Computed values

With LAK, we obtain for La$_2$FeCoSi$_2$ (space group P$\bar{4}$m2) (-2.25% equibiaxial strain in (001)) (remark: doubtful: the average over energy may be far from the value at the Fermi level itself, and can even change the other way) a density of electronic states g(E) within roughly 0.2 eV on either side of the Fermi level of 0.519 states/eV per atom.
With DFT (PBEsol), we obtain for NiFe (space group Pm$\bar{3}$m) a density of electronic states g(E) within roughly 0.2 eV on either side of the Fermi level of 1.554 states/eV per atom, a mean magnitude of the group velocity on the Fermi surface of 2.401 10⁵ m/s, a spin polarization ratio near the Fermi energy of -83.17 % and a maximum local spin moment of 2.675 μ_B. Experimentally, Fe0.5Ni0.5 (alloy, Fm-3m) has an ordered moment of 2.6 μB (for Fe, neutron diffraction and magnetometry).
With DFT (PBEsol), we obtain for W$_2$TaSi$_6$ (space group C2/m) a density of electronic states g(E) within roughly 0.2 eV on either side of the Fermi level of 0.238 states/eV per atom.
With DFT (PBEsol), we obtain for Fe$_2$Ni (space group P$\bar{3}$m1) a density of electronic states g(E) within roughly 0.2 eV on either side of the Fermi level of 0.959 states/eV per atom, a mean magnitude of the group velocity on the Fermi surface of 3.024 10⁵ m/s, a spin polarization ratio near the Fermi energy of -50.55 % and a maximum local spin moment of 2.520 μ_B.
Calculations on Fe$_4$Co$_3$Ni (space group Cmmm) (uniaxial strain ∥ [010]: +1.5%) with DFT (PBEsol) yield a density of electronic states g(E) within roughly 0.2 eV on either side of the Fermi level of 1.013 states/eV per atom, a spin polarization ratio near the Fermi energy of -70.08 % and a maximum local spin moment of 2.817 μ_B.
With revPBE, we obtain for CoPtNi2 (space group Pmmm) a density of electronic states g(E) within roughly 0.2 eV on either side of the Fermi level of 1.172 states/eV per atom, a mean magnitude of the group velocity on the Fermi surface of 2.680 10⁵ m/s, a spin polarization ratio near the Fermi energy of -68.39 % and a maximum local spin moment of 1.894 μ_B.
With DFT (PBE), we obtain for ZnSn$_2$CuO$_4$ (space group P4mm) a density of electronic states g(E) within roughly 0.2 eV on either side of the Fermi level of 0.425 states/eV per atom, a spin polarization ratio near the Fermi energy of -9.72 % and a maximum local spin moment of 0.119 μ_B.
Calculations on PtTi (space group Pm$\bar{3}$m) (using the CoTi cell parameters) with DFT (PBE) yield a density of electronic states g(E) within roughly 0.2 eV on either side of the Fermi level of 1.268 states/eV per atom and a mean magnitude of the group velocity on the Fermi surface of 4.506 10⁵ m/s.